Task: estimate the LAK on r2SCAN geometries result for an In atom (with a share of the trapped electrons; neighbours O at 2.04, 2.12, 2.16, 2.29 and 2.52 Å; nearest metal In at 2.85 Å; 4.98 Å from the defect) at interstitial H (charge -1; as a hydroxyl; nearest metals Ga at 2.7 Å, In at 2.8 Å, In at 2.8 Å, Zn at 2.9 Å and In at 2.9 Å) in non-crystalline InGaZnO₄ (remark: such values missed their lab check, which had only other elements; a learned potential made the glass; it may ionize in a larger cell; metals trap two of the electrons, and in HSE06 such forms are almost never as stable as charge +1).
Answer: quadrupole coupling C_Q of ¹¹⁵In -243 MHz and field-gradient asymmetry η 0.35

Q: What does r2SCAN give for an In atom (with a share of the trapped electrons; neighbours O at 2.09, 2.12 and 2.24 Å; nearest metal In at 2.98 Å; 1.62 Å from the defect) at an O vacancy (charge 0; the missing O was bonded to 2 In, 1 Ga and 1 Zn; nearest metals In at 1.6 Å, In at 2.0 Å, Zn at 2.5 Å, Ga at 2.8 Å and Zn at 3.6 Å) in amorphous In-Ga-Zn oxide (In:Ga:Zn = 5:1:3) (remark: such values missed their lab check, which had only other elements; a learned potential made the glass)?
A: The quadrupole coupling C_Q of ¹¹⁵In is 233 MHz and the field-gradient asymmetry η is 0.77.

Q: What does HSE06 on r2SCAN geometries give for an In atom (bonded to 6 O and 1 H; to 6 O without the defect; 2.35 Å from the defect) at an O vacancy holding two H (charge 0; as two H on metals; the missing O was bonded to 3 In; nearest metals In at 2.0 Å, In at 2.2 Å, In at 2.3 Å, Ga at 3.0 Å and Zn at 3.1 Å) in amorphous In-Ga-Zn oxide (In:Ga:Zn = 4:2:3) (remark: such values missed their lab check, which had only other elements; a learned potential made the glass)?
A: The quadrupole coupling C_Q of ¹¹⁵In is -271 MHz.

Q: What does HSE06 on r2SCAN geometries give for an In atom (bonded to 6 O; 3.19 Å from the defect) at interstitial H (charge -1; as H on metal; nearest metals Ga at 1.7 Å, Ga at 2.2 Å, In at 2.3 Å, In at 2.9 Å and Ga at 3.1 Å) in amorphous In-Ga-O with In:Ga = 1:1 (remark: such values missed their lab check, which had only other elements; a learned potential made the glass; usually not the lowest form at this charge; includes a lasting rearrangement of the glass)?
A: The quadrupole coupling C_Q of ¹¹⁵In is 365 MHz.

Q: What does r2SCAN give for an In atom (bonded to 6 O at 2.10 to 2.39 Å) in a-In–Ga–Zn–O with cation ratio In:Ga:Zn = 3:1:2 (defect-free, quenched sample 6) (remark: such values missed their lab check, which had only other elements; a learned potential made the glass)?
A: The quadrupole coupling C_Q of ¹¹⁵In is 207 MHz and the field-gradient asymmetry η is 0.23.

Q: What does r2SCAN give for an In atom (neighbours O at 2.10, 2.14, 2.14 and 2.21 Å; H at 1.80 Å; nearest metal In at 3.32 Å; 1.8 Å from the defect) at an O vacancy holding one H (charge -1; as H on metal; the missing O was bonded to 4 In; nearest metals In at 1.7 Å, In at 1.9 Å, In at 2.2 Å, In at 3.1 Å and In at 3.7 Å) in amorphous In-Ga-Zn oxide (In:Ga:Zn = 10:1:1) (remark: such values missed their lab check, which had only other elements; a learned potential made the glass; it may ionize in a larger cell; metals trap two of the electrons, and in HSE06 such forms are almost never as stable as charge +1)?
A: The quadrupole coupling C_Q of ¹¹⁵In is -155 MHz and the field-gradient asymmetry η is 0.77.

Task: estimate the r2SCAN result for an In atom (bonded to 5 O at 2.02 to 2.52 Å) in a-In–Ga–Zn–O with cation ratio In:Ga:Zn = 2:1:1 (defect-free, quenched sample 2) (remark: such values missed their lab check, which had only other elements; a learned potential made the glass).
Answer: quadrupole coupling C_Q of ¹¹⁵In -228 MHz and field-gradient asymmetry η 0.41

Task: estimate the HSE06 on r2SCAN geometries result for an In atom (bonded to 6 O; 3.86 Å from the defect) at interstitial H (charge +1; as a hydroxyl; nearest metals In at 2.5 Å, In at 2.7 Å, In at 2.7 Å, In at 2.9 Å and In at 3.0 Å) in amorphous In-Ga-O with In:Ga = 3:1 (remark: such values missed their lab check, which had only other elements; a learned potential made the glass; includes a lasting rearrangement of the glass).
Answer: quadrupole coupling C_Q of ¹¹⁵In -142 MHz

Q: What does LAK on r2SCAN geometries give for an In atom (bonded to 6 O; 3.29 Å from the defect) at interstitial H (charge -1; as a hydroxyl; nearest metals In at 2.6 Å, In at 2.7 Å, In at 3.0 Å, In at 3.2 Å and In at 3.2 Å) in non-crystalline In₂O₃ (remark: such values missed their lab check, which had only other elements; a learned potential made the glass; it may ionize in a larger cell; metals trap two of the electrons, and in HSE06 such forms are almost never as stable as charge +1; includes a lasting rearrangement of the glass)?
A: The quadrupole coupling C_Q of ¹¹⁵In is 259 MHz.

Q: What does LAK on r2SCAN geometries give for an In atom (bonded to 5 O at 2.02 to 2.30 Å) in a-In–Ga–Zn–O with cation ratio In:Ga:Zn = 2:2:1 (defect-free, quenched sample 3) (remark: such values missed their lab check, which had only other elements; a learned potential made the glass)?
A: The quadrupole coupling C_Q of ¹¹⁵In is -243 MHz.

Q: What does LAK on r2SCAN geometries give for an In atom (bonded to 6 O; 3.84 Å from the defect) at an O vacancy holding one H (charge -1; as H on metal; the missing O was bonded to 2 In and 1 Ga; nearest metals In at 1.7 Å, In at 1.8 Å, In at 2.1 Å, In at 3.0 Å and In at 3.6 Å) in a-In–Ga–Zn–O with cation ratio In:Ga:Zn = 4:1:1 (remark: such values missed their lab check, which had only other elements; a learned potential made the glass; it may ionize in a larger cell; metals trap two of the electrons, and in HSE06 such forms are almost never as stable as charge +1)?
A: The quadrupole coupling C_Q of ¹¹⁵In is -176 MHz.

Q: What does LAK on r2SCAN geometries give for an In atom (bonded to 5 O and 1 H; to 5 O without the defect; 1.93 Å from the defect) at interstitial H (charge -1; as H on metal; nearest metals Zn at 1.8 Å, In at 1.9 Å, Zn at 2.0 Å, Zn at 3.0 Å and In at 3.1 Å) in amorphous In-Zn-O with In:Zn = 1:1 (remark: such values missed their lab check, which had only other elements; a learned potential made the glass; it may ionize in a larger cell; usually not the lowest form at this charge)?
A: The quadrupole coupling C_Q of ¹¹⁵In is -123 MHz.